Computed values

Within GGA-PBEsol, GaAlIn₂Sc₄N₈ (space group Fmm2, orthorhombic) is found to have an energy of mixing from Sc2InAlN4 and Sc2InGaN4 in the Pmm2 structure of -1.405 meV/atom.